Simulation summary

Calculations on Pb₃Sn (P3m1) with LAK yield a ΔE_f of 0.10 eV per atom.
Calculations on CoNiSi (Pnma) with DFT (PBEsol) yield a ΔE_f of -0.58 eV per atom.
With DFT (PBEsol), we obtain for SnTiNa₄O₆ (C2) a ΔE_f of -2.10 eV per atom.
With DFT (LDA), we obtain for Cs₂FI (R3̄m) (remark: doubtful: it includes the strain energy of another functional's geometry) a ΔE_f of -2.22 eV per atom.
Calculations on NbScB₂ (Pmn2₁) with DFT (PBE) yield a ΔE_f of -0.62 eV per atom.
Calculations on Pb₂SSe (P3m1) with PET-OMat-S (machine-learned potential) yield a ΔE_f of -0.48 eV per atom.
With DFT (PBEsol), we obtain for ZnLi (Pm3̄m) a ΔE_f of -0.11 eV per atom.
Calculations on TaNaCs₂S₄ (Fddd) with DFT (PBE) (remark: doubtful: it includes the strain energy of another functional's geometry) yield a ΔE_f of -1.26 eV per atom.